SrZnSi (P63/mmc), neutral C interstitial, 24-atom cell; r²SCAN (remark: doubtful: the average over energy may be far from the value at the Fermi level itself, and can even change the other way); D(E) averaged from about 0.4 eV below to about 0.4 eV above E_F: 0.247 states/eV per atom
Al4NiPt2Ru (I4/mmm), neutral Ru-on-Al antisite, cell size N_atoms = 32; r²SCAN; D(E) averaged from about 0.4 eV below to about 0.4 eV above E_F: 0.353 states/eV per atom
ZnCoY2 (Fm-3m), Cu replacing Co, substituted fraction x = 1/8; LDA; D(E) averaged from about 0.4 eV below to about 0.4 eV above E_F: 0.755 states/eV per atom
L12 Pt3Cr (Pm-3m), Nb replacing Pt, substituted fraction x = 1/24; r²SCAN; D(E) averaged from about 0.4 eV below to about 0.4 eV above E_F: 0.971 states/eV per atom; spin polarisation in the vicinity of the Fermi level: 49.55 %; net spin magnetic moment per cell: 26.02 μB; largest local magnetic moment (spin contribution): 3.285 μB
NbW3S5Te3 (P3m1), Cl substituting for Te (site 1 of 3), 1 in 12; rVV10 (remark: doubtful: the cells may differ in a second way, such as a distortion that only some of them made, so their differences needn't come from the stated change); D(E) averaged from about 0.4 eV below to about 0.4 eV above E_F: 0.326 states/eV per atom
Au2InSb (Pm), Cd replacing In, substituted fraction x = 1/8; r²SCAN; D(E) averaged from about 0.4 eV below to about 0.4 eV above E_F: 0.384 states/eV per atom
PdSi2P3 (Imm2), neutral P vacancy (next to 1 Pd and 3 Si), cell size N_atoms = 30; N12 (remark: doubtful: the average over energy may be far from the value at the Fermi level itself, and can even change the other way); D(E) averaged from about 0.4 eV below to about 0.4 eV above E_F: 0.245 states/eV per atom
In3AuSr2 (Cm), neutral In vacancy (site 2 of 3), cell size N_atoms = 24; HSEsol; D(E) averaged from about 0.4 eV below to about 0.4 eV above E_F: 0.446 states/eV per atom
WTaZr3C5 (R3m), Hf replacing Zr (site 3 of 3), substituted fraction x = 1/12; HSEsol; D(E) averaged from about 0.4 eV below to about 0.4 eV above E_F: 0.170 states/eV per atom
Pd5Ti3 (P4/mmm), As replacing Ti (next to 10 Pd and 4 Ti), 8.33% As-doped; r²SCAN; D(E) averaged from about 0.4 eV below to about 0.4 eV above E_F: 0.757 states/eV per atom
Hf2TaSSe5, neutral Se vacancy (site 1 of 5) in a sheet, 27-atom cell; r²SCAN+D3(BJ)+SOC (remark: doubtful); D(E) averaged from about 0.4 eV below to about 0.4 eV above E_F: 0.337 states/eV per atom
RhV6Si (Pm-3), Sn replacing Si, substituted fraction x = 1/4; r²SCAN+SOC; D(E) averaged from about 0.4 eV below to about 0.4 eV above E_F: 1.044 states/eV per atom
InBi (P4/nmm); LDA; D(E) averaged from about 0.4 eV below to about 0.4 eV above E_F: 0.351 states/eV per atom
ScBaO3 (Pm-3m), In replacing Sc, substituted fraction x = 1/8; TM; D(E) averaged from about 0.4 eV below to about 0.4 eV above E_F: 0.950 states/eV per atom
Hf4Al3 (Cmmm), neutral Hf vacancy (15-fold site), 28-atom cell; rev-vdW-DF2; D(E) averaged from about 0.4 eV below to about 0.4 eV above E_F: 0.655 states/eV per atom
CaMg2Cu2 (I4/mmm), Zn substituting for Cu, 1 in 10; PBEsol; D(E) averaged from about 0.4 eV below to about 0.4 eV above E_F: 0.481 states/eV per atom